{"formula": "MoHCp(CO) adsorbed on Mo(110)", "xc": "rev-vdW-DF2", "shortest bond from adsorbate Mo to surface Mo [Å]": 2.61, "shortest bond from adsorbate C to surface Mo [Å]": 2.20, "shortest bond from adsorbate O to surface Mo [Å]": 2.15, "shortest bond from adsorbate H to surface Mo [Å]": 1.99, "longest Mo-C bond length within the adsorbate [Å]": 2.38, "longest C-C bond length within the adsorbate [Å]": 1.43}
{"formula": "Mo(CH3NCH2) bound to the (001) face of β-Mo2N terminated by both molybdenum and nitrogen", "xc": "rev-vdW-DF2", "shortest bond from adsorbate Mo to surface Mo [Å]": 2.31, "shortest bond from adsorbate Mo to surface N [Å]": 2.47, "shortest bond from adsorbate C to surface Mo [Å]": 2.26, "shortest bond from adsorbate N to surface Mo [Å]": 2.19, "Mo-C bond length within the adsorbate [Å]": 2.56, "longest C-H bond length within the adsorbate [Å]": 1.11}